DFT results

We ran WC on MgCrF5 (C2/c, no. 15) (90-degree spiral spin configuration) and found that its net moment is 0.0 μB per atom.